Task: estimate the rev-vdW-DF2 result for CH3I adsorbed on Si-terminated HfSi(210) (axes b < c < a).
Answer: d(I_ads–Hf_surf), shortest 2.93 Å, intramolecular C–H bond length of the adsorbed species 1.09 Å and intramolecular C–I bond length of the adsorbed species 2.19 Å